Computed values

formula  symmetry  case  functional  E_f(q = +2, EF = E_VBM) [eV]  E_f(q = 0, EF = E_VBM) [eV]  E_f(q = -1, EF = E_VBM) [eV]  E_f(q = -2, EF = E_VBM) [eV]
TiGe2O6  C2/c  Va_O, 8f site at (0.13, 0.52, 0.44), most favorable growth conditions for the defect  r²SCAN with HSE06 band edges  -5.32  0.32  4.85  9.54